DFT results

formula, theory, remark, thermochemical threshold energy at 0 K [eV]
I⁻ production by DEA to gas-phase POI with PO as the neutral fragment, r²SCAN-D4//ωB97X-D3(BJ), not checked against measurements, -0.53
dissociative electron capture by gaseous CFCl2Br to give CFCl2⁻ and atomic bromine, ωB97M-V//ωB97X-D3(BJ), not checked against measurements, 0.42
the gas-phase dissociative ionization e⁻ + SnBrI2 → SnI2⁺ (rearranged) + Br + 2 e⁻, r²SCAN-D4//ωB97X-D3(BJ), not checked against measurements, 10.44
gas-phase dissociative ionization e⁻ + AsH2Me → AsH2⁺ + CH3 + 2 e⁻, B2GP-PLYP-D3(BJ)//ωB97X-D3(BJ), not checked against measurements, 11.93
the gas-phase dissociative ionization e⁻ + ZrFCl2 → ZrFCl + Cl⁺ + 2 e⁻, PBE0-D3(BJ)//ωB97X-D3(BJ), not checked against measurements, 18.26
gas-phase dissociative electron attachment e⁻ + B(vinyl) → B + C2H3⁻, CCSD(T)//ωB97X-D3(BJ), not checked against measurements, 3.55
gas-phase dissociative ionization e⁻ + GeCl2(NEtMe) → GeCl2⁺ + NEtMe + 2 e⁻, r²SCAN-D4//ωB97X-D3(BJ), not checked against measurements, 11.23
dissociative electron capture by gaseous SbOF to give SbF⁻ and atomic oxygen, B2GP-PLYP-D3(BJ)//ωB97X-D3(BJ), not checked against measurements, 3.53
ion-pair production in the gas phase (e + HfF2(OH) → HfF2⁺ + OH⁻ + e), ωB97M-V//ωB97X-D3(BJ), not checked against measurements, 11.50
the gas-phase dissociative ionization e⁻ + Si(SiH3)F3 → Si(SiH3)F2⁺ + F + 2 e⁻, r²SCAN-D4//ωB97X-D3(BJ), not checked against measurements, 14.31
the gas-phase dissociative ionization e⁻ + VO(OH)3 → VO(OH)2 + OH⁺ + 2 e⁻, B2GP-PLYP-D3(BJ)//ωB97X-D3(BJ), not checked against measurements, 17.30
O⁻ production by DEA to gas-phase PdOF with PdF as the neutral fragment, r²SCAN-D4//ωB97X-D3(BJ), not checked against measurements, 2.06
the gas-phase dissociative ionization e⁻ + PH(tBu) → P(tBu)⁺ (rearranged) + H + 2 e⁻, PBE0-D3(BJ)//ωB97X-D3(BJ), not checked against measurements, 10.22
"dissociative attachment (e + CuS → Cu⁻ + S, gas phase)", PBE0-D3(BJ)//ωB97X-D3(BJ), not checked against measurements, 1.79
gas-phase dissociative ionization e⁻ + GaMe2(vinyl) → GaMe(vinyl)⁺ + CH3 + 2 e⁻, CCSD(T)//ωB97X-D3(BJ), not checked against measurements, 9.32
the gas-phase dissociative ionization e⁻ + SiCl3(NHMe) → SiCl3⁺ + NHMe + 2 e⁻, PBE0-D3(BJ)//ωB97X-D3(BJ), not checked against measurements, 12.18